r2SCAN meta-GGA run on LiVC2O6 (R-3, no. 148) finished: shear modulus (Hill average) = 47.69 GPa, Young's modulus (Hill average) = 119.9 GPa, elastic constant C11 = 202.7 GPa, elastic constant C12 = 58.93 GPa, elastic constant C13 = 32.85 GPa, elastic constant C33 = 118.0 GPa